DFT results

CaSi2B2O8 [P-1] was studied in DFT (r2SCAN), where its mean Bader effective charge Q$_B$ of Ca equals 1.66 e, its mean Bader effective charge Q$_B$ of Si equals 3.33 e, its mean Bader effective charge Q$_B$ of B equals 2.43 e and its mean Bader effective charge Q$_B$ of O equals -1.65 e.
Within DFT (r2SCAN), Au$_3$Cu$_{12}$Ni [P4/mmm] is found to have a mean Bader effective charge Q$_B$ of Ni of -0.06 e, a mean Bader effective charge Q$_B$ of Cu of 0.15 e and a mean Bader effective charge Q$_B$ of Au of -0.58 e.
Within DFT (r2SCAN), CrNbTi [Imma] is found to have a mean Bader effective charge Q$_B$ of Ti of 1.13 e, a mean Bader effective charge Q$_B$ of Nb of -0.52 e and a mean Bader effective charge Q$_B$ of Cr of -0.61 e.
Within DFT (r2SCAN), Mo$_4$Zr$_9$Si [P6$_3$/mmc] is found to have a mean Bader effective charge Q$_B$ of Zr of 0.85 e, a mean Bader effective charge Q$_B$ of Mo of -1.35 e and a mean Bader effective charge Q$_B$ of Si of -2.23 e.